triclinic C$_8$H$_{26}$Al$_2$N$_4$ in P-1, no. 2, +2% biaxial strain in the (001) plane by rVV10 -> atomic volume 8.4 A^3/atom
trigonal Cu$_7$Si$_2$ in P-3m1, no. 164 by DFT-PBEsol -> atomic volume 11.6 A^3/atom
cubic Co$_2$AgS$_4$ in Fd-3m, no. 227, at 7.5 GPa by DFT-r2SCAN -> atomic volume 15.4 A^3/atom
tetragonal Fe$_5$Ga$_7$ in I4mm, no. 107 by MACE-MPA-0 (machine-learned potential) -> atomic volume 15.4 A^3/atom
Nb6CuAsP in P-6, +2.4% biaxial strain in the (0001) plane by DFT-HSE06 -> atomic volume 16.7 A^3/atom
PbSnS2 in Amm2, +2% biaxial strain in the (001) plane by r²SCAN+rVV10 -> atomic volume 25.5 A^3/atom
trigonal Ba$_3$MnSb$_2$O$_6$ in P-3m1, no. 164, at 3 GPa by DFT-PBEsol -> atomic volume 16.1 A^3/atom
monoclinic ScKS$_2$O$_8$ in C2/m, no. 12 by MACE-MPA-0 (machine-learned potential) -> atomic volume 15.6 A^3/atom
tetragonal Fe$_4$Co$_3$Pt in I4/mmm, no. 139 by N12 -> atomic volume 11.6 A^3/atom
MnFePtNi in P4mm by DFT-PBEsol (remark: not the ground state) -> atomic volume 12.8 A^3/atom
Ta5Mo3N8 in Amm2 by r²SCAN+SOC -> atomic volume 10.4 A^3/atom
rhombohedral Lu$_8$O$_8$H$_7$F in R3m, no. 160, at 5 GPa by DFT-PBEsol -> atomic volume 11.2 A^3/atom